Calculated properties

Calculations on Cu3GaHfSe4 (copper gallium hafnium selenide) (space group P-43m) with r²SCAN yield a magnetic moment per atom of 0.0 μB per atom.

With r²SCAN, we obtain for CePtSi (space group Pnma) a ρ_calc of 10.05 g/cm3, an energy relative to competing phases of 41 meV/atom, a cohesive energy of 5.94 eV/atom and an electronic DOS g(E_F) of 0.96 per eV per atom.

With r²SCAN+rVV10, we obtain for ordered NiSe1.5S0.5 (space group R-3) a calculated band gap of 0.3 eV.

With HSE, we obtain for SbAsO3 (space group P2_1/c) a calculated direct band gap of 4.71 eV.

Calculations on La2CoCrO6 (lanthanum cobalt chromium oxide) (space group R-3) with r²SCAN+U yield a largest atomic magnetic moment of 2.38 μ_B and a saturation magnetization of 0.31 T.

With PBEsol+DMFT at 600 K, we obtain for FeTi2VO7 (iron titanium vanadium oxide) (space group P-1) (double counting: following, kelvin: 600) a share of the density of states projected onto magnetic ions at the poorer edge of that gap of 69 %.

Calculations on Ba2Be2HfO6 (barium beryllium hafnium oxide) (space group Immm) with r²SCAN yield a magnetic moment per atom of 0.0 μB per atom.

Calculations on TeBr2Cl2 (space group I-42m) with r²SCAN+rVV10 yield an atomic volume of 32 Å³ per atom.